According to r2SCAN, an O atom (bonded to 1 In, 1 Ga and 2 Zn; 3.24 Å from the defect) at interstitial H (charge -1; as H on metal; nearest metals Zn at 1.6 Å, In at 1.9 Å, Zn at 2.6 Å, Ga at 3.0 Å and In at 3.3 Å) in amorphous-phase InGaZnO4 (remark: not checked against measurements; a learned potential made the glass; usually not the lowest form at this charge; without the cell's charged background, about 0.2 eV higher per unit of positive charge; with the core hole its sign may differ) has a ΔEB(O 1s, initial state) with respect to the pristine-film O average of -0.46 eV and a ΔEB(O 1s, initial state) with respect to the same site in the defect-free cell of -0.29 eV.